First-principles data

* rhombohedral HfTa2Nb2 (R-3m, no. 166): DFT-r2SCAN formation enthalpy 0.04 eV/atom
* tetragonal SrCoRhAs2 (I-4m2, no. 119): DFT-r2SCAN formation enthalpy -0.75 eV/atom